At the DFT-HSE06 level, C4H9NOS2 (P-1, triclinic) shows a calculated band gap of 5.67 eV. According to DFT-r2SCAN, Al2CaSe2S2 (Cccm, orthorhombic) has a mean Bader charge (Ca) of 1.58 e, a mean Bader charge (Al) of 2.30 e, a mean Bader charge (Se) of -1.51 e and a mean Bader charge (S) of -1.58 e. According to r2SCAN+U, Fe4Li2O3F8 (P-1, triclinic) has a hole mass (at 4° from b) of 1.4 m_e and a hole mass (at 12° from a) of 12 m_e. At the r2SCAN+U shifted to the HSE06 gap level, TlCoCrF6 (Cm) shows an onset of direct absorption at 1 per μm of 4.64 eV, a calculated onset above band gap of 0.82 eV, an onset of direct absorption at 10 per μm of 6.58 eV, a direct absorption at 589 nm of 0.00 per μm and an efficiency of an ideal solar cell 0.5 μm thick by direct absorption of 0.0 %.